First-principles data

[HSE06] 4H-silicon carbide, chlorine-for-carbon substitution paired with a phosphorus-for-silicon substitution, 4H polytype, charge -1, spin 1/2, on the hexagonal site of C and the quasi-cubic site of Si, about C1 symmetry, nucleus: Si with 3 C at 1.83 to 1.84 Å and 1 Cl at 2.41 Å, with the most spin (remark: the isotropic part lacks core polarization): ²⁹Si isotropic hyperfine coupling constant = -89.0 MHz, A_dip(²⁹Si) (A∥ = A_iso + 2A_dip) = -40.6 MHz
[DD-PBE0 on HSE06 geometries] beta-silicon nitride, cadmium-for-silicon substitution, charge -1, spin 1/2, about Cs symmetry, nucleus: Si with 4 N at 1.64 to 1.77 Å, 3.61 Å from the atom with the most spin, mean of 2 alike (remark: the isotropic part lacks core polarization): ²⁹Si isotropic hyperfine coupling constant = 3.19 MHz, A_dip(²⁹Si) (A∥ = A_iso + 2A_dip) = -0.34 MHz